Simulation summary

An O atom (neighbours Ga at 1.92 Å (which has 4 O), Zn at 1.99 Å (4 O), Zn at 2.01 Å (4 O), Zn at 2.07 Å (4 O); 2.55 Å from the defect) at an O vacancy (charge +2; the missing O was bonded to 4 Zn; nearest metals Zn at 2.2 Å, Zn at 2.3 Å, Zn at 2.5 Å, Zn at 2.6 Å and Zn at 2.7 Å) in a-InGaZnO (In:Ga:Zn = 1:3:6) was studied in LAK ΔSCF on r2SCAN geometries (remark: not checked against measurements; a learned potential made the glass; without the cell's charged background, about 0.2 eV higher per unit of positive charge), where its O 1s binding energy relative to the average for oxygen in the defect-free film equals 0.63 eV. Within PBEsol ΔSCF on r2SCAN geometries, a Zn-on-Al substitution (Zn_Al) in sapphire (alumina) (charge -1, atom: O with 3 Al at 1.81 to 1.92 Å and 1 Zn at 2.19 Å, 2.2 Å from the defect) (remark: such values missed their lab check) is found to have a ΔBE(O 1s) vs. defect-free bulk of -0.95 eV.